* hexagonal ZrO (P-62m): r2SCAN ρ 6.92 g/cm³, energy relative to competing phases -42 meV per atom, E_coh per atom 7.16 eV/atom, DOS(EF) 0.02 per eV per atom
* N5Sc3Ti5 (No. 12): r2SCAN ρ 4.56 g/cm³, energy relative to competing phases 54 meV per atom, E_coh per atom 6.21 eV/atom, DOS(EF) 0.40 per eV per atom
* Be3ClLi4O12V3 (No. 218): r²SCAN+U ρ 2.52 g/cm³, energy relative to competing phases -16 meV per atom
* S10Sc3Ta2 (No. 12): r²SCAN+D4 ρ 4.25 g/cm³, DOS(EF) 0.30 per eV per atom
* Ir2Mo6N3Os7 (No. 8): r2SCAN ρ 16.62 g/cm³, energy relative to competing phases 56 meV per atom, E_coh per atom 6.86 eV/atom, DOS(EF) 0.54 per eV per atom
* Cu9O10 (No. 14): r²SCAN+U+rVV10 ρ 6.26 g/cm³, energy relative to competing phases 41 meV per atom
* Cu2NiSn3 (No. 167): r2SCAN ρ 8.36 g/cm³, energy relative to competing phases 12 meV per atom, E_coh per atom 3.74 eV/atom, DOS(EF) 0.33 per eV per atom
* Ag2I4Mg (No. 82): r²SCAN+rVV10 ρ 4.93 g/cm³, energy relative to competing phases 37 meV per atom, E_coh per atom 2.64 eV/atom
* AlLiMgO6Te (No. 146): r2SCAN ρ 4.64 g/cm³, energy relative to competing phases -6 meV per atom, E_coh per atom 4.91 eV/atom
* Ba3KMn6O18Sr2 (No. 193): r2SCAN ρ 5.63 g/cm³, energy relative to competing phases 54 meV per atom, E_coh per atom 5.15 eV/atom, DOS(EF) 0.47 per eV per atom